Computed values

crystal  symmetry  system  functional  remark  ε(0/+1) − Ev [eV]  Ec − ε(0/+1) [eV]  ε(−1/0) − Ev [eV]  Ec − ε(−1/0) [eV]
Al₆F₂₁NaRb₂  #5  substitutional oxygen impurity at the fluorine site, site 4c at 0.03 0.65 0.29  HSE  By its imaginary polar vibration the perfect crystal would distort at 0 K, and these numbers are for the undistorted form  1.55  8.02  4.31  5.26